DFT results

We ran r2SCAN on SrGe2 in P-3m1 and found that its energy below which phonons contribute half of the electrical resistivity at 77 K is 11 meV.
We ran PBEsol+SOC on Pt5ScSi in P4/mmm, no. 123 and found that its energy below which phonons contribute half of the electrical resistivity at 77 K is 12 meV.
When PtMnTi2 in P4/mmm, no. 123 is calculated with PBEsol+SOC, the energy below which phonons contribute half of the electrical resistivity at 77 K is 9.1 meV.
We ran PBEsol on Zr3As in P42/n, no. 86 and found that its energy below which phonons contribute half of the electrical resistivity at 77 K is 14 meV.
We ran PBEsol+SOC on AgPtPd2 in Cmmm, no. 65 and found that its energy below which phonons contribute half of the electrical resistivity at 77 K is 13 meV.
We ran r2SCAN on GaAuZr in P-6m2, no. 187 and found that its energy below which phonons contribute half of the electrical resistivity at 77 K is 12 meV.
When Ti8CN7 in Fm-3m, no. 225 is calculated with r2SCAN, the energy below which phonons contribute half of the electrical resistivity at 77 K is 24 meV.
When NiV3Hf2 in R-3m, no. 166 is calculated with r2SCAN, the energy below which phonons contribute half of the electrical resistivity at 77 K is 13 meV.
When PtSrAs in P63/mmc, no. 194 is calculated with r2SCAN, the energy below which phonons contribute half of the electrical resistivity at 77 K is 8.5 meV.
We ran r2SCAN on HgPdLa in P-62m, no. 189 and found that its energy below which phonons contribute half of the electrical resistivity at 77 K is 8.7 meV.
We ran r2SCAN on Zr3S in Cmcm, no. 63 and found that its energy below which phonons contribute half of the electrical resistivity at 77 K is 16 meV.
When NiSmSi2 in Cmcm, no. 63 is calculated with r2SCAN, the energy below which phonons contribute half of the electrical resistivity at 77 K is 15 meV.